{"formula": "pristine AlN(10-10)", "case": "reaction B(C2H5)3(g) → B(C2H5)2* + C2H5* (dissociative adsorption; B(C2H5)2 goes to the N atom and C2H5 to the Al atom) at two top atoms that face each other across a trough (bare Al and bare N), cell area 1.23 nm²", "xc": "r2SCAN+rVV10", "newly formed B–N bond distance in the final state [Å]": 1.47, "newly formed C–Al bond distance in the final state [Å]": 2.05}